DFT results

crystal & symmetry & theory & remark & energy of mixing from InHOSe and InHOS in the P21/m structure [meV/atom] \\
\hline
In2H2O2SeS & Pm, no. 6 & HSE06 & doubtful: it includes the strain energy of another functional's geometry & 4.893 \\